First-principles data

According to r²SCAN, AuPdNiTi in I4̄m2 has a V_zz at the Au nucleus of -19.1 ×10²¹ V/m², an asymmetry parameter η of the Au EFG tensor of 0.00, an abs(C_Q) for Au of 253 MHz and a max. NQR freq. (Au) of 126 MHz.